harmonic transition-state theory on RPBE//rev-vdW-DF2 predicts that HCOOH* dissociation to COOH* + H* on F/Mo(110) with 7.1 F atoms/nm² (cell cross-section 1.12 nm^2) (remark: the barrier may be too high, as the path starts above the reactants' lowest state; the layer rearranges into a higher form than its reference, and a lower one may exist) has a log10 k$_{b}$ (s⁻¹ per site, unit coverages) at 300 °C of 5.6.
harmonic transition-state theory on r²SCAN+rVV10//rev-vdW-DF2 predicts that Ti(HI)NI$_{2}$(ads) → TiNI$_{2}$(ads) + HI(ads) on mixed-terminated (N/Ti) TiN(100) (remark: the same calculation in rev-vdW-DF2 missed its lab check on barriers) has a log10 k$_{b}$ (s⁻¹ per site, unit coverages) at 300 °C of 11.0.
harmonic transition-state theory on rev-vdW-DF2 predicts that the step NH$_{3}$* + O* → NH$_{2}$* + OH* on NiSi$_{2}$(111) with Si termination (remark: this method missed its lab check on barriers; no saddle, as the path falls straight to the products) has a log10 k$_{b}$ (s⁻¹ per site, unit coverages) at 300 °C of 3.0.
harmonic transition-state theory on rev-vdW-DF2 gives the decomposition of surface-bound Al(CH$_{3}$)Br to surface-bound AlBr and CH$_{3}$ on aluminum-terminated Al$_{3}$Ta(110) (remark: this method missed its lab check on barriers; the surface itself rearranges; the saddle has no imaginary mode on a rigid slab) a log10 k$_{b}$ (s⁻¹ per site, unit coverages) at 300 °C of 11.8.
harmonic transition-state theory on rev-vdW-DF2 gives Al(CH$_{3}$)$_{3}$(ads) → Al(CH$_{3}$)$_{2}$(ads) + CH$_{3}$(ads) on θ-CuAl$_{2}$(001) (Al-terminated, Cu precoverage 21.9 nm⁻²) (cell cross-section 1.46 nm^2) (remark: this method missed its lab check on clean surfaces' barriers; the surface itself rearranges; the layer rearranges into a lower form than its reference; an adsorbed state may be short-lived; the layer has a lower arrangement that the search missed; the barrier may be too high, as the path starts above the reactants' lowest state; counts from the reactant's rearranged layer; the top may be too high, as its layer is in a higher form than the reactant's; the layer is metastable; the products may have a lower form, or attract) a log10 k$_{b}$ (s⁻¹ per site, unit coverages) at 300 °C of 11.8.
harmonic transition-state theory on rev-vdW-DF2 predicts that the surface reaction IrCl3(ads) + Si(CH3)3(ads) → IrCl2(ads) + SiCl(CH3)3(ads) on Ir(111) (remark: this method missed its lab check on barriers; a bond is so stretched that an adsorbate may be little more than its pieces) has a log10 k$_{b}$ (s⁻¹ per site, unit coverages) at 300 °C of 2.3.
harmonic transition-state theory on rev-vdW-DF2 gives the surface reaction MoO$_{2}$(NH)Cl(ads) → MoO$_{2}$(HCl)N(ads) on Mo/N-terminated β-Mo$_{2}$N(001) (remark: this method missed its lab check on barriers) a log10 of the reverse rate constant in s⁻¹ at 300 °C of 12.0.
harmonic transition-state theory on rev-vdW-DF2 predicts that the reaction SiHF* → SiF* + H* on Si-terminated TaSi2(10-12) (remark: this method missed its lab check on barriers) has a log10 k$_{b}$ (s⁻¹ per site, unit coverages) at 300 °C of 10.8.
harmonic transition-state theory on RPBE//rev-vdW-DF2 predicts that the dissociation of adsorbed CoH(PF$_{3}$)$_{2}$ into adsorbed Co(PF$_{3}$)$_{2}$ and H on Co(0001) (remark: a bond is so stretched that an adsorbate may be little more than its pieces; a ligand is bound by another atom than usual) has a log10 k$_{b}$ (s⁻¹ per site, unit coverages) at 300 °C of 9.5.
harmonic transition-state theory on r²SCAN+rVV10//rev-vdW-DF2 predicts that the reaction SiHI* → SiH* + I* on Co/Si-terminated CoSi(100) (remark: the same calculation in rev-vdW-DF2 missed its lab check on barriers; the slab's lower magnetic state isn't used) has a log10 k$_{b}$ (s⁻¹ per site, unit coverages) at 300 °C of 11.8.
harmonic transition-state theory on r²SCAN+rVV10//rev-vdW-DF2 gives the reaction WO2Cl2* + SiH3* → WO2Cl* + SiH3Cl* on W(110) (remark: the same calculation in rev-vdW-DF2 missed its lab check on barriers) a log10 k$_{b}$ (s⁻¹ per site, unit coverages) at 300 °C of 2.6.
harmonic transition-state theory on RPBE//rev-vdW-DF2 predicts that loss of one H atom from adsorbed CHCHCHCH to the surface, forming CHCHCHC* and H*, on Si-terminated TiSi$_{2}$ (C54) (111) (remark: the surface itself rearranges) has a log10 k$_{b}$ (s⁻¹ per site, unit coverages) at 300 °C of 5.2.
harmonic transition-state theory on RPBE//rev-vdW-DF2 predicts that HCOOH(ad) → CHOH(ad) + O(ad) on EtCp/Ru(0001) (EtCp precoverage 1.9 × 10¹⁴ cm⁻²) (cell cross-section 1.59 nm^2) (remark: an adsorbed state may be short-lived) has a log10 k$_{b}$ (s⁻¹ per site, unit coverages) at 300 °C of 4.9.
harmonic transition-state theory on optB88-vdW//rev-vdW-DF2 predicts that the elementary step *Al(acac)Cl → *AlCl + *acac over Al/Co-terminated CoAl(110) (acac: acetylacetonate) (remark: the same calculation in rev-vdW-DF2 missed its lab check on barriers; DFT didn't follow the whole path) has a log10 k$_{b}$ (s⁻¹ per site, unit coverages) at 300 °C of 11.0.
harmonic transition-state theory on rev-vdW-DF2 gives the reaction Si3H8* → SiH3SiH2* + SiH3* on Si-terminated CoSi2(111) (remark: this method missed its lab check on barriers; a bond is so stretched that an adsorbate may be little more than its pieces) a log10 k$_{b}$ (s⁻¹ per site, unit coverages) at 300 °C of -9.2.
harmonic transition-state theory on optB88-vdW//rev-vdW-DF2 predicts that the reaction Ru(cyclo[C(CHCH3)CHCHCHCH])* → Ru* + cyclo[C(CHCH3)CHCHCHCH]* on Al-terminated RuAl(100) precovered with 7.4 Al per nm² (cell cross-section 1.07 nm^2) (remark: the same calculation in rev-vdW-DF2 missed its lab check on clean surfaces' barriers; an adsorbed state may be short-lived; a lower path, on which other bonds change too, may exist; only an estimate, as no saddle converged) has a log10 k$_{b}$ (s⁻¹ per site, unit coverages) at 300 °C of 4.5.
harmonic transition-state theory on RPBE//rev-vdW-DF2 predicts that the reaction SiH3CH2CHCH2* → SiH2CH2CHCH2* + H* on Si-terminated IrSi(011) (axes b < a < c) (remark: it probably has a faster way to split) has a log10 k$_{b}$ (s⁻¹ per site, unit coverages) at 300 °C of -1.5 and a log10 of the fraction of gas-phase collisions with the surface that lead to reaction at 300 °C of -9.5.
harmonic transition-state theory on RPBE//rev-vdW-DF2 predicts that Ta(HI)(NH)I$_{4}$* → Ta(NH)I$_{4}$* + HI* on the N-terminated ε-TaN(10$\bar{1}$1) surface (remark: a reactant or product has no intact minimum; further bonds break past the saddle) has a log10 k$_{b}$ (s⁻¹ per site, unit coverages) at 300 °C of -12.8.
harmonic transition-state theory on RPBE//rev-vdW-DF2 gives the reaction NH* + O* → OH* + N* on Si-terminated MnP-type RhSi(011) (axes b < a < c) a log10 k$_{b}$ (s⁻¹ per site, unit coverages) at 300 °C of 7.3.
harmonic transition-state theory on optB88-vdW//rev-vdW-DF2 gives the reaction of adsorbed AlH(CH$_{3}$)$_{2}$ with adsorbed TiCl$_{4}$ to give adsorbed AlH(CH$_{3}$)$_{2}$Cl and adsorbed TiCl$_{3}$ on Al-terminated γ-TiAl(110) (remark: the same calculation in rev-vdW-DF2 missed its lab check on barriers; a bond is so stretched that an adsorbate may be little more than its pieces) a log10 k$_{b}$ (s⁻¹ per site, unit coverages) at 300 °C of 10.0.
harmonic transition-state theory on rev-vdW-DF2 predicts that the elementary step AlH(CH$_{3}$)$_{2}$Cl* + ScCl$_{2}$* → Al(CH$_{3}$)$_{2}$Cl* + ScHCl$_{2}$* on Al/Sc-terminated Al$_{3}$Sc(111) (remark: this method missed its lab check on barriers; the barrier may be too low, as DFT didn't follow the whole path) has a log10 k$_{b}$ (s⁻¹ per site, unit coverages) at 300 °C of 11.9.
harmonic transition-state theory on r²SCAN+rVV10//rev-vdW-DF2 predicts that the dissociation of adsorbed CH$_{2}$NH into adsorbed CH$_{2}$ and NH on the Si-terminated (112) surface of tetragonal WSi$_{2}$ (remark: the same calculation in rev-vdW-DF2 missed its lab check on barriers; the surface itself rearranges) has a log10 k$_{b}$ (s⁻¹ per site, unit coverages) at 300 °C of -4.7.
harmonic transition-state theory on RPBE//rev-vdW-DF2 gives Si$_{2}$H$_{6}$* decomposition to 2 SiH$_{3}$* over silicon-terminated TiSi(210) (axis convention b < c < a) a log10 k$_{b}$ (s⁻¹ per site, unit coverages) at 300 °C of 8.2 and a log10 of the fraction of gas-phase collisions with the surface that lead to reaction at 300 °C of -2.4.
harmonic transition-state theory on rev-vdW-DF2 gives SiI$_{2}$(ads) → SiI(ads) + I(ads) on Si-terminated tetragonal MoSi$_{2}$(112) (remark: this method missed its lab check on barriers; the surface itself rearranges) a log10 k$_{b}$ (s⁻¹ per site, unit coverages) at 300 °C of 9.0.
harmonic transition-state theory on RPBE//rev-vdW-DF2 gives the dissociation of adsorbed AlHCl2 into adsorbed AlCl2 and H on the Al/Ir-terminated IrAl(110) surface a log10 k$_{b}$ (s⁻¹ per site, unit coverages) at 300 °C of 11.6 and a log10 of the fraction of gas-phase collisions with the surface that lead to reaction at 300 °C of 0.0.
harmonic transition-state theory on optB88-vdW//rev-vdW-DF2 predicts that the dissociation of adsorbed SiCl$_{2}$N(CH$_{3}$)$_{2}$ into adsorbed SiClN(CH$_{3}$)$_{2}$ and Cl on the Ni/Si-terminated NiSi(111) surface (remark: the same calculation in rev-vdW-DF2 missed its lab check on barriers; the surface itself rearranges) has a log10 k$_{b}$ (s⁻¹ per site, unit coverages) at 300 °C of 0.8.
harmonic transition-state theory on r²SCAN+rVV10//rev-vdW-DF2 gives the reaction Ni(acac)* → Ni* + acac* on Al/Ni-terminated NiAl(110) precovered with 12.8 Al per nm² (0.94 nm² cell, acac: acetylacetonate) (remark: the same calculation in rev-vdW-DF2 missed its lab check on clean surfaces' barriers; the surface itself rearranges) a log10 k$_{b}$ (s⁻¹ per site, unit coverages) at 300 °C of 3.2.
harmonic transition-state theory on r²SCAN+rVV10//rev-vdW-DF2 gives the reaction HCOOH* → HCOO* + H* on Rh(111) precovered with 1.9 (Cp) per nm² (1.57 nm² cell) (remark: the same calculation in rev-vdW-DF2 missed its lab check on clean surfaces' barriers; the slab's lower magnetic state isn't used) a log10 k$_{b}$ (s⁻¹ per site, unit coverages) at 300 °C of 4.0.
harmonic transition-state theory on RPBE//rev-vdW-DF2 predicts that the reaction SiICH$_{2}$CHCH$_{2}$* → CH$_{2}$CHCH$_{2}$* + SiI* on Ni-terminated δ-Ni$_{2}$Si(100) (axes b < a < c) (remark: a bond is so stretched that an adsorbate may be little more than its pieces; the saddle has no imaginary mode on a rigid slab; an earlier saddle may be higher) has a log10 k$_{b}$ (s⁻¹ per site, unit coverages) at 300 °C of 6.4.
harmonic transition-state theory on optB88-vdW//rev-vdW-DF2 gives the decomposition of surface-bound SiH$_{3}$SiH to surface-bound SiH$_{3}$ and SiH on silicon-terminated Mo$_{3}$Si(110) (remark: the same calculation in rev-vdW-DF2 missed its lab check on barriers) a log10 k$_{b}$ (s⁻¹ per site, unit coverages) at 300 °C of 8.7.